According to LDA, Mn2InGa (P4/mmm) has a density of states within about 0.2 eV of the Fermi level of 0.621 states/eV per atom, a mean Fermi velocity of 3.448 10⁵ m/s, a spin polarisation near the Fermi level of -22.16 % and a largest spin moment on one atom of 2.744 μB.

At the LDA level, beta-MnNi (-0.8% [110] uniaxial strain) shows a net magnetic moment of 2.15 μB/atom.

According to r²SCAN+D3(BJ)-ATM, Na2SiS3 (Cmc21) has a hole mass (harmonic mean over directions) of 1.263 m_e.

At the r²SCAN+D3(BJ) level, ScVO4 (P2/c) (at 12 GPa) shows a mean electronic relative permittivity of 6.181 and a long-wavelength refractive index (mean over directions) of 2.486.

At the PET-MAD-S 1.6 (machine-learned potential) level, rhombohedral Sn₂GePb₂ (R-3m) shows a formation energy of 0.14 eV/atom.

According to r²SCAN, trigonal TlSrRbCl₆ (P312) has a formation energy of -1.84 eV/atom.

At the GGA-PBEsol level, orthorhombic Mg₄Ba₃O₇ (Immm) (remark: without LO-TO splitting) shows a highest zone-center phonon frequency of 615 cm-1.

At the GGA-PBEsol level, tetragonal Cd₅S₂Se₂Te (I-4m2) shows a volume of 27.8 Å³/atom.